DFT results

HSE06 predicts that KNO3 phase IV (Pnma) has a calculated energy band gap of 4.90 eV.
Experiment gives Al0.2Ga0.8As (alloy, F-43m) a band gap of 1.7 eV (film, host layers of quantum well solar cell). optB88-vdW predicts that the Ga4AlAs5(11-20) surface (R3m, no. 160) (film 6.1 angstroms in thickness) has a calculated energy band gap of 0.40 eV.
rev-vdW-DF2 gives SiC2 (silicon dicarbide) (P-3m1, no. 164) (remark: doubtful: the gap is so narrow that the bands may be crossed or inverted) a calculated energy band gap of 0.13 eV.
As measured, InSe (R3m) has a band gap of 1.29 eV (γ). LDA gives InSe (indium(II) selenide) (R3m, no. 160) (remark: doubtful: the gap is so narrow that the bands may be crossed or inverted) a calculated energy band gap of 0.12 eV.
HSE06@PBE gives MgCdHgTe3 (C222) a calculated energy band gap of 1.29 eV.
HSE06@PBE gives Al8Te2Se3S3 (Cm, no. 8) a calculated energy band gap of 1.82 eV.
PBEsol predicts that a (11-20)-oriented surface of Ti2N (dititanium nitride) (R-3m, no. 166) (film 6.0 angstroms in thickness) has a calculated energy band gap of 0.00 eV.
PBE gives the CdSiNSb(11-20) surface (P3m1, no. 156) (film 9.8 angstroms in thickness) a calculated energy band gap of 0.68 eV.
Experiment gives bulk AgGaS2 (I-42d) a band gap of 2.75 eV (298 K). PBE0@PBE predicts that the (110) surface of chalcopyrite AgGaS2 (I-42d) (8.0 Å film) has a calculated energy band gap of 3.63 eV.
r2SCAN predicts that Al2PSb (Pm) has a calculated energy band gap of 0.96 eV.
PBEsol predicts that Hf2Ti2C3N (R-3m, no. 166) has a calculated energy band gap of 0.00 eV.
PBEsol gives Ta3Nb3C2N4 (Cm, no. 8) a calculated energy band gap of 0.00 eV.
PBE predicts that the Fe2Co5(100) surface (C2/m, no. 12) (film 8.1 angstroms in thickness) has a calculated energy band gap of 0.00 eV.
PBEsol0 gives Zn2CdHgS4 (P-42m, no. 111) a calculated energy band gap of 2.48 eV.
HSE06@PBE predicts that BiSb3Se3Te3 (Pm, no. 6) (remark: doubtful: the gap is so narrow that the bands may be crossed or inverted) has a calculated energy band gap of 0.13 eV.
LDA gives GaAlN2 (R3m, no. 160) a calculated energy band gap of 2.75 eV.